First-principles data

We ran hybrid DFT (HSE06) on the Mg-Zn pair (Mg_Al–Zn_Al) in Al1 N1 (charge 0, spin 1, about Cs symmetry, nucleus: N with 3 Al at 1.86 to 1.89 Å and 1 Zn at 1.93 Å, 3.18 Å from the atom with the most spin, mean of 2 alike) and found that its isotropic part of the nitrogen-14 hyperfine tensor is 2.30 MHz, its dipolar hyperfine coupling T of ¹⁴N (A∥ = A_iso + 2T) is 2.58 MHz, its CQ(¹⁴N) is 1.35 MHz, its η is 0.32, its integrated spin magnetization in the atom's Voronoi volume is 0.135 electrons and its s-orbital spin population in the atom's PAW sphere is 0.004 electrons. We ran hybrid DFT (HSE06) on the Mg-H pair (Mg_B–H_i) in hexagonal BN (at the measured lattice, charge +1, spin 1/2, about C1 symmetry, nucleus: N with 3 B at 1.44 to 1.45 Å, 2.42 Å from the atom with the most spin) and found that its isotropic part of the nitrogen-14 hyperfine tensor is 6.23 MHz, its dipolar hyperfine coupling T of ¹⁴N (A∥ = A_iso + 2T) is 2.40 MHz, its CQ(¹⁴N) is 0.29 MHz, its η is 0.78, its integrated spin magnetization in the atom's Voronoi volume is 0.040 electrons and its s-orbital spin population in the atom's PAW sphere is 0.003 electrons. We ran r²SCAN on HSE06 geometries on the Si-N pair (Si_Ga–N_i) in Ga1 N1 (charge +1, spin 1/2, about Cs symmetry, nucleus: N with 4 Ga at 1.92 to 1.95 Å, 2.85 Å from the atom with the most spin, mean of 2 alike) (remark: in a test radical the isotropic part was over 25% off the all-electron value) and found that its isotropic part of the nitrogen-14 hyperfine tensor is 4.97 MHz and its dipolar hyperfine coupling T of ¹⁴N (A∥ = A_iso + 2T) is 1.37 MHz. We ran PBEsol on HSE06 geometries on F on O's site next to N on O's site in HfSiO4 (I41/amd) (charge -1, spin 1/2, about Cs symmetry, nucleus: N with 1 Si at 1.63 Å and 2 Hf at 2.06 to 2.08 Å, part of the defect, 1.63 Å from the atom with the most spin) (remark: this charge is never the stable one) and found that its isotropic part of the nitrogen-14 hyperfine tensor is 19.4 MHz, its dipolar hyperfine coupling T of ¹⁴N (A∥ = A_iso + 2T) is 3.67 MHz, its CQ(¹⁴N) is 0.47 MHz and its integrated spin magnetization in the atom's Voronoi volume is 0.067 electrons. We ran r²SCAN on HSE06 geometries on interstitial Ag in beta-Si3N4 (P63/m) (charge -2, spin 1/2, about Cs symmetry, nucleus: N with 3 Si at 1.69 to 1.83 Å, 1.83 Å from the atom with the most spin, mean of 2 alike) (remark: this charge is never the stable one; in a test radical the isotropic part was over 25% off the all-electron value) and found that its isotropic part of the nitrogen-14 hyperfine tensor is 11.7 MHz and its dipolar hyperfine coupling T of ¹⁴N (A∥ = A_iso + 2T) is 1.32 MHz.